Simulation summary

BiAsO4 (space group P21/m)
functional: r²SCAN
me*: 1.02 m0

Ga4BeLiAs5 (space group I-4, no. 82)
functional: r2SCAN, without spin-orbit coupling, over all directions
me*: 0.14 m0

Li2ZnSiS4 (space group Pc)
functional: r2SCAN, without spin-orbit coupling, over all directions
me*: 0.86 m0

Al4Ge3Sb4SiO24 (space group Cmm2, no. 35)
functional: r2SCAN+rVV10
me*: 0.36 m0

gallium oxyhydroxide (space group P63mc, no. 186)
functional: r2SCAN+rVV10
me*: 0.33 m0

SrCa5Cd2O8 (space group Cmmm), carriers: electrons
functional: HSE06 with spin-orbit coupling where it matters, over all directions
me*: 0.36 m0

BaGeSiO5 (space group P21/m, no. 11), carriers: electrons
functional: HSE06 with spin-orbit coupling where it matters, over all directions
me*: 0.52 m0

silicon carbide (space group Pbca, no. 61)
functional: r2SCAN, without spin-orbit coupling, over all directions
me*: 0.42 m0
lab value: SiC (phase not stated): electron mass 0.6 m_e